First-principles data

| crystal | space group | theory | mean distance from the Si site to its 6 nearest neighbours [Å] |
|---|---|---|---|
| Y$_5$Si$_2$O$_{12}$ | C2/m, no. 12 | r2SCAN meta-GGA | 1.813 |